DFT results

| Formula | Case | Method | Remark | Result |
|---|---|---|---|---|
| near-interface V_O–F defect in the m-HfO2(001)/a-SiO2 stack | 6.2 Å into the a-SiO2 from interface 1 | HSE06 | one site in one model | total spin magnetization in charge state +1 0.00 μB; d_min of the F atom (bond to Si, q = +1) 1.584 Å; IAO partial charge on F (charge state +1) -0.54 e |
| Pt on Si's site near the interface of pseudomorphic Si0.75Ge0.25 on Si(001) | depth 2.1 Å in Si0.75Ge0.25 from interface 1, 4 Si nearest neighbours | HSE06 | one site in one model | total spin magnetization in charge state 0 0.00 μB; d_min of the Pt atom (bond to Si, q = 0) 2.336 Å; IAO partial charge on Pt (charge state 0) 0.26 e |
| an O vacancy near the interface of ZrO2/SiO2 on Si(001) | 0.1 Å into the amorphous SiO2 from interface 3, the second interface of SiO2 with ZrO2, at a site bonded to 3 Zr | HSE06 | one site in one model | total spin magnetization in charge state +1 1 μB; shortest Zr···Zr separation across the vacancy, charge state +1 3.24 Å; max. Hirshfeld spin per atom (Zr, q = +1) 0.54 μB |
| (V_N + H) near the interface of polar-oriented GaN with overlying Si3N4 | Ga-face GaN(0001)/Si3N4, interface no. 1, 1.4 Å on the GaN side | HSE06 | one site in one model; the passivant doesn't stay bonded at the defect; the defect moves or rebonds away from this site; its depth differs with its charge | total spin magnetization in charge state -1 1 μB; d_min of the H atom (bond to N, q = -1) 1.025 Å; IAO partial charge on H (charge state -1) 0.32 e; max. Hirshfeld spin per atom (Ga, q = -1) 0.25 μB |
| interstitial O near the interface of SiO2 on the polar faces of 4H-SiC | 0.7 Å into the amorphous SiO2 from interface 1, the Si face, (0001), of 4H-SiC against SiO2, bonded to 1 C + 1 Si at charge +2, bonded to 1 Si at charge -2 | HSE06 | one site in one model | total spin magnetization in charge state -1 1 μB; d_min of the O atom (bond to Si, q = -1) 1.562 Å; IAO partial charge on O (charge state -1) -0.96 e; max. Hirshfeld spin per atom (C, q = -1) 0.60 μB |
| interstitial O near the interface of amorphous SiO2 on amorphous InGaZnO4 (model 2) | 4.0 Å into the amorphous InGaZnO4 from interface 2, bonded to 2 In + 1 Zn at charge +2, bonded to 2 In + 1 Zn at charge -2 | HSE06 | one site in one model; the defect moves or rebonds away from this site; its depth differs with its charge | total spin magnetization in charge state -1 1 μB; d_min of the O atom (bond to Zn, q = -1) 1.967 Å; IAO partial charge on O (charge state -1) -0.71 e; max. Hirshfeld spin per atom (O, q = -1) 0.58 μB |
| O vacancy with added H near the amorphous ZrO2/amorphous SiO2 interface | 1.2 Å into the a-ZrO2 from interface 1 | HSE06 | one site in one model | total spin magnetization in charge state +1 0.00 μB; d_min of the H atom (bond to Zr, q = +1) 2.042 Å; IAO partial charge on H (charge state +1) -0.34 e |
| V_Ga–3H near the a-Al2O3/a-InGaZnO4 interface | 2.2 Å into the a-InGaZnO4 from interface 1 | HSE06 | one site in one model | total spin magnetization in charge state +1 1 μB; max. Hirshfeld spin per atom (O, q = +1) 0.67 μB |
| O-vacancy defect near the interface of an amorphous Y2O3 film on amorphous SiO2 | 1.3 Å from interface 1 in a-SiO2, coordinated by 2 Si and 1 Y | HSE06 | one site in one model | total spin magnetization in charge state +1 1 μB; minimum Si-Y distance across the vacancy (q = +1) 3.11 Å; max. Hirshfeld spin per atom (Si, q = +1) 0.56 μB |
| Al on Hf's site near the interface of amorphous HfO2 on amorphous Al2O3 | 2.2 Å into the amorphous HfO2 from interface 2, at a site bonded to 6 O | HSE06 | one site in one model | total spin magnetization in charge state -1 0.00 μB; d_min of the Al atom (bond to O, q = -1) 1.730 Å; IAO partial charge on Al (charge state -1) 1.27 e |
| O vacancy with added N near the amorphous Al2O3/amorphous In3GaZn2O8 interface | 2.6 Å into the a-In3GaZn2O8 from interface 1 | HSE06 | one site in one model; the defect moves or rebonds away from this site | total spin magnetization in charge state +3 0.00 μB; d_min of the N atom (bond to O, q = +3) 1.403 Å; IAO partial charge on N (charge state +3) -0.11 e |
| As replacing Ga near the interface between an Al2O3 overlayer and In0.5Ga0.5As(110) | distance into In0.5Ga0.5As from interface 2 of 0.9 Å, interface 2 being the lower (110) face of In0.5Ga0.5As against Al2O3, neighbours 3 As + 1 O | HSE06 | one site in one model | total spin magnetization in charge state -1 1 μB; d_min of the As atom (bond to As, q = -1) 2.452 Å; IAO partial charge on As (charge state -1) 0.03 e; max. Hirshfeld spin per atom (As, q = -1) 0.38 μB |